First-principles data

Crystal; Symmetry; Method; V/N [Å³/atom]
CuVI2F; P2/m, #10; PET-OMat-S (machine-learned potential); 25.2